First-principles data

r²SCAN run on Zr3NiPd3As4 in Pm finished: dNN(Ni–As) = 2.44 Å, dNN(Pd–As) = 2.50 Å, dNN(Zr–As) = 2.61 Å
r2SCAN+rVV10 run on TaVSe₄ in C2/m finished: 5d orbital population per Ta atom (occupied states) = 3.7, 3d orbital population per V atom (occupied states) = 3.8, V 3d-band center vs. EF (occupied states) = -1.96 eV, 4p orbital population per Se atom (occupied states) = 4.4, Se 4p-band center vs. EF (occupied states) = -3.20 eV
r²SCAN run on Ca2(CO3)F2 in Pbcn finished: B/G ratio = 2.23, longitudinal speed of sound = 6.38 km/s, shear sound velocity = 3.38 km/s, average sound velocity = 3.78 km/s, TD = 496 K, lower limit of lattice thermal conductivity = 1.4 W/m·K
r²SCAN run on CaRuO₄ in Pbcn finished: stiffness coefficient c11 = 130 GPa, stiffness coefficient c12 = 48.5 GPa, stiffness coefficient c13 = 78.4 GPa, stiffness coefficient c22 = 102 GPa, stiffness coefficient c23 = 102 GPa, stiffness coefficient c33 = 153 GPa
r²SCAN run on Sc5Au4Al in P4/mmm finished: incompressibility = 107 GPa
r²SCAN run on Sc2HfTiN4 in P2/m finished: CIELAB lightness = 57, a* value = 38, yellowness (b*) = 17, CIELAB chroma = 42
r²SCAN run on CrFe₅Pt₆ in Cmmm finished: calculated Eg^SOC = 0.00 eV
r²SCAN run on ErCrB₄ in Pbam finished: net magnetic moment excluding 4f moments = 0.00 μB per formula unit
r²SCAN run on Zr₅Al₂Sn in I4/mcm finished: 5p orbital population per Sn atom (occupied states) = 3.1, Sn 5p-band center vs. EF (occupied states) = -2.54 eV
r²SCAN run on MnPd₃As₂ in P-1 finished: net magnetic moment μ = 0.00 μB per atom
r2SCAN + spin-orbit coupling run on CaMg₄S₅ in C2/m finished: VB split-off energy = 0.089 eV, magnitude of the valence-band spin splitting = 0.00 meV, spin-splitting parameter α of the valence band = 0.00 eV Å, SOC-induced conduction-band spin splitting = 0.00 meV, spin-splitting parameter α of the conduction band = 0.00 eV Å
r²SCAN run on Ta2Co3Au2 in R-3m finished: ΔEf = -0.06 eV atom⁻¹